DFT results

Crystal & Space group & Method & Net moment [μB per atom] \\
\hline
Y$_7$Te$_8$I$_5$ & #8 & r²SCAN+rVV10 & 0.0 \\
TaAsF$_8$ & #11 & r²SCAN+D4 & 0.0 \\
Mg$_2$ZnP$_2$ & #8 & HSEsol & 0.0 \\
Ca$_2$ThHfO$_6$ & #14 & r2SCAN & 0.0 \\